amorphous InGaZnO_x (In/Ga/Zn molar ratio 1/3/2), O atom (neighbours Ga at 1.83 Å (which has 4 O), Ga at 1.89 Å (3 O), Ga at 1.91 Å (5 O); 2.71 Å from the defect) at an O vacancy holding one H (charge 0; as H on metal; the missing O was bonded to 3 Ga; nearest metals Ga at 1.7 Å, Ga at 2.0 Å, Ga at 2.1 Å, Ga at 3.4 Å and Ga at 3.6 Å) by DFT (r2SCAN) (remark: a learned potential made the glass; this form is never the stable one in HSE06) -> site-projected s spin magnetisation (PAW sphere) 0.004 electrons, atomic p spin population (PAW sphere) 0.035 electrons
amorphous In-Zn-O with In:Zn = 2:1, In atom (bonded to 6 O; to 5 O without the defect; 2.79 Å from the defect) at interstitial H (charge -1; as a hydroxyl; nearest metals In at 2.5 Å, In at 2.8 Å, In at 2.8 Å, In at 3.1 Å and In at 3.4 Å) by HSE06 on r²SCAN geometries (remark: such values missed their lab check, which had only other elements; a learned potential made the glass; metals trap two of the electrons, and in HSE06 such forms are almost never as stable as charge +1; includes a lasting rearrangement of the glass) -> ¹¹⁵In quadrupolar coupling constant C_Q 194 MHz
Ti(NMe2)4 adsorbed on bare bixbyite Y2O3(111), adsorbed without dissociation, 0.52/nm² by HSE06-D3//r²SCAN+rVV10 (remark: not checked against measurements) -> adsorption energy E_ads (negative = exothermic) -2.99 eV
amorphous In-Ga-Zn oxide (In:Ga:Zn = 5:1:6), O atom (bonded to 1 In and 3 Zn at 1.94 to 2.08 Å), defect-free, quenched sample 3 by DFT (r2SCAN) (remark: such values missed their lab check; a learned potential made the glass) -> oxygen-17 quadrupolar coupling C_Q -1.94 MHz, ηQ 0.86
Si dangling bond back-bonded to two Si atoms and one O atom near the interface of the HfO2/nitrided SiO2/Si(001) stack, 0.4 Å into the silicon from its upper (001) interface with SiO2 (interface 1) by TASK (remark: one site in one model; one charge is only metastable; the same calculation in HSE06 failed its lab check) -> E(+1/0) − EV, with EV of Si -0.11 eV
gaseous GaF3 by PBE0-D3(BJ) -> Ga-L bond length (L bound through F) 1.715 Å, partial charge on the central Ga from IAO population analysis 1.61 e, net atomic charge of the central gallium atom by Bader partitioning 2.08 e
gaseous W(OMe), name: methoxotungsten by ωB97X-D3(BJ) (remark: a ground state's spin is unsure) -> W–O separation 1.829 Å
aqueous-phase B–O bond scission by OH⁻ in the borosilicate glass model cluster [B(OH)2F-OSiH3]⁻, 3 additional explicit water molecules, 1 M etchant, dissociative pathway by LC-ωPBE-D3(BJ)/SMD//B3LYP-D4 (remark: this method missed its lab check; continuum solvation is poor at so high a charge) -> Gibbs free energy of association of the separated reactants into the reactant complex at 25 °C 38.0 kJ/mol, Gibbs energy of the first transition state relative to the separated reactants (B-O breaks, 25 °C) 86.2 kJ/mol, G_INT − ΣG(isolated reactants) at 25 °C for the bond-broken intermediate with the vacated site unoccupied 49.4 kJ/mol, G(TS2) − G(separated reactants) at 25 °C (TS2: B–O formation + 2 H transfers) 90.8 kJ/mol, ΔG(separated reactants → product complex) at 25 °C 13.3 kJ/mol
bare W(110), reaction Hf(MeCp)2Me2 → C14H19Hf* + H* (by C-H scission; Hf(MeCp)2Me2 = dimethylbis(methylcyclopentadienyl)hafnium) at a full inhibitor layer of aniline (bound by aniline → C6H6N* + ½ H2; 2.0 per nm²), less one molecule per cell,, 1.48 nm² cell by r²SCAN+rVV10 (remark: an unconfirmed saddle) -> C–H distance between the reacting atoms in the transition state 1.52 Å, H–W distance between the reacting atoms in the transition state 1.89 Å, C–W distance between the reacting atoms in the transition state 2.28 Å
amorphous SiO2 with 4.1 OH per 100 Å² of surface, reaction [C5H13O2Si]* + Ru(dmbd)(CO)3 → [C5H13O2Si]Ru(dmbd)(CO)2* + CO (Ru(dmbd)(CO)3 = tricarbonyl(2,3-dimethylbutadiene)ruthenium) at a full inhibitor layer of trimethoxy(propyl)silane (bound by Si(nPr)(OMe)3 + H* → SiC5H13O2* + CH4O; 2.8 per nm²), A = 1.45 nm², P = 10 Pa by transition-state theory on HSE06-D3(BJ)//r²SCAN+rVV10 (remark: not checked against measurements; one patch of a glass that a learned potential made; the slab has a lower form; with estimated vibrations) -> activation energy for reaction out of the adsorbed state from the Arrhenius equation at 250 °C 2.12 eV, log10 of the rate constant from the adsorbed state in s⁻¹ at 250 °C -9.3, lg(k_rev/s⁻¹), T = 250 °C 9.7, log10 of the reactive sticking coefficient at 250 °C -23.0
tetragonal SrCd2Ge2 (space group I4/mmm, No. 139), DFT-r2SCAN optimised crystal structure by LAK + Boltzmann transport with a constant mean free path (remark: the same calculation in r2SCAN missed its lab check; the mean Hall coefficient's sign depends on the scattering that is assumed) -> weak-field ordinary Hall coefficient at 295 K with the magnetic field along the a axis -2.31 ×10⁻¹⁰ m³/C, low-field ordinary RH (295 K, H ∥ c) 0.822 ×10⁻¹⁰ m³/C, ordinary Hall effect (OHE) coefficient averaged over orientations at 295 K (weak field, negative for electrons) -1.26 ×10⁻¹⁰ m³/C
rutile-phase TiO2 containing 1 Zn in place of Ti and 2 F in place of O per 8 formula units, energetically most favorable arrangement found, stress-free cell (C2/m) by r²SCAN+rVV10 (remark: not checked against measurements) -> proportion of the valence band edge derived from oxygen states 0.94, Ti character of the CBM 0.93, O character of the CBM 0.06
monoclinic (P21/c) Hf0.5Zr0.5O2 with Y on 12.5% of the cation sites and compensating vacancies on 3.12% of the O sites, stress-free, one quasi-random Hf14Zr14Y4O62 cell by DFT (PBEsol) (remark: not checked against measurements) -> mean electronic dielectric constant 4.96
substitutional F at the Ta site 4.2 Å below the Si-terminated TaSi2(10-12) surface, structural relaxation displaces fluorine from the site by rev-vdW-DF2 -> z(F) − z(top atoms of clean surface) -3.61 Å, deviation of the fluorine atom from the regular lattice position 1.15 Å, shortest F–Si distance 1.76 Å, QTAIM charge of F -0.93 e, largest atomic displacement in the host lattice 0.46 Å
B/P co-doped amorphous silica (3 B and 2 P per 14 Si, Si28B6P4O75 supercell), reaction P=O + HF → P(F)-OH of one molecule with one P=O bond, at one 1.45 Å bond picked as typical, with the attacked P bonded to O at 1.45, O at 1.57, O at 1.57 and O at 1.58 Å, and the double bond's O to P at 1.45 Å, the 2nd of 2 such by transition-state theory on r²SCAN+rVV10 (remark: not checked against measurements; the glass is a bond-switching model; no tunnelling or back reaction) -> log10(A/s⁻¹) at 25 °C (ZPE term included in A) 12.8, log10(k/s⁻¹) at 400 °C, with the molecule already next to the bond 3.4, log10 per-bond rate (s⁻¹, equilibrated with 1 bar of gas, 400 °C) 2.8, log10(A/s⁻¹) at 400 °C (ZPE term included in A) 12.4, log10(k/s⁻¹) at 900 °C, with the molecule already next to the bond 7.1, log10 per-bond rate (s⁻¹, equilibrated with 1 bar of gas, 900 °C) 4.1
C in place of one Si atom 2.5 Å below the Si-terminated tetragonal WSi2(112) surface by BEEF-vdW on rescaled rev-vdW-DF2 geometries (remark: the same calculation in rev-vdW-DF2 missed its lab check on pure metals) -> reaction energy for C substitution on the Si site, consuming CH4(g) and producing 2 H2(g) and Si(s) 3.55 eV, energy of segregation from the corresponding site 4.4 Å deep to this site (negative if favorable) -1.10 eV
amorphous In-Ga-O with In:Ga = 1:5, O atom (bonded to 3 Ga at 1.84 to 2.03 Å), pristine, quenched model 1 by DFT (r2SCAN) (remark: such values missed their lab check; a learned potential made the glass) -> oxygen-17 quadrupolar coupling C_Q 3.49 MHz, ηQ 0.49
Si replacing Ti at the (011) twin boundary in C54-phase TiSi2, one antisite atom per 1.13 nm², with a the shortest axis and c the longest by RPBE (remark: not checked against measurements; the fracture surfaces are metastable) -> embrittling potency per antisite atom in the Rice-Wang model, in the sign convention negative = embrittler and positive = cohesion enhancer, for the most stable site on either fracture surface -2.44 eV
an isolated pair of neutral Ge and Br atoms, lowest electronic state found, positive if the Br end is positive by scalar-relativistic r²SCAN -> μ at 1.2 Å separation 2.88 D, μ at 1.3 Å separation 2.88 D, μ at 1.4 Å separation 2.78 D, μ at 1.5 Å separation 2.58 D, μ at 1.6 Å separation 2.29 D, μ at 1.8 Å separation 1.46 D
wurtzite GaN co-doped with Mg (16.7% of cation sites) and Nb (8.33% of cation sites), stress-free, single Ga36Mg8Nb4N48 special quasirandom structure, lowest-barrier path found without constraints for polarization reversal in 48 formula units by DFT (LDA) (remark: not checked against measurements) -> ferroelectric switching energy barrier 100.1 meV per formula unit
amorphous InGaZnO_x (In/Ga/Zn molar ratio 2/1/2), O atom (neighbours Zn at 1.96 Å (which has 4 O), In at 2.08 Å (5 O), In at 2.09 Å (6 O); 3.01 Å from the defect) at an O vacancy (charge 0; the missing O was bonded to 1 In and 2 Ga; nearest metals Ga at 1.6 Å, Ga at 1.6 Å, In at 2.7 Å, Ga at 3.2 Å and Zn at 3.3 Å) by r²SCAN ΔSCF (remark: not checked against measurements; a learned potential made the glass) -> ΔBE(O 1s) relative to the O mean in the defect-free film -0.49 eV
YAl3N4 (space group Cm), Ta on Al's site, an ordered alloy, on the 2a site with 4 N neighbours at a mean 1.95 Å by hybrid DFT (HSE06) -> emission FWHM at room temperature for hole capture in charge state +1 0.63 eV
layered hexagonal (held flat) GaN with B on 4.17% of the cation sites, clamped to the wurtzite phase's (0001) plane at +1% biaxial strain, one quasi-random Ga46B2N48 cell by HSE06 on r²SCAN+rVV10 geometries (remark: this method missed its lab check) -> calculated energy gap (counting any defect levels) 3.28 eV
bare Cu(111), RuO4 adsorbed on a full inhibitor layer of CF3COOH (bound by CF3COOH → C2O2F3* + ½ H2; 6.1 per nm²), less one molecule per cell,, 1.48 nm² cell by transition-state theory on r²SCAN+rVV10 (remark: not checked against measurements; the inhibitors move aside, over an unknown barrier; with estimated vibrations) -> Arrhenius activation energy Ea,des for desorption of the intact molecule, T = 250 °C 3.50 eV, log10 A (s⁻¹), molecular desorption, 250 °C 17.0, log10 k_des (k_des in s⁻¹) for desorption of the intact molecule at 150 °C -24.7, log10 k_des (k_des in s⁻¹) for desorption of the intact molecule at 250 °C -16.7, log10 k_des (k_des in s⁻¹) for desorption of the intact molecule at 350 °C -11.3